First-principles data

* SnGe2O6 (C2/c, No. 15), (001) face, 10.6 Å thick layer: PBE+D3(BJ) conduction band minimum below the vacuum level 6.1 eV
* NaInSe2 (R-3m), neutral Cu interstitial, 28-atom cell, from the pure elements: PET-OMat-S (machine-learned potential) ΔEf 0.8 eV
* ZrSnSe2S2 (P2/m, No. 10): LDA (remark: doubtful) electronic DOS in a window of about ±0.4 eV centered on the Fermi energy 0.223 states/eV per atom
* BaCdSbF (P4/nmm, No. 129): PBEsol (remark: doubtful: it includes the strain energy of another functional's geometry) formation energy per atom -1.8 eV/atom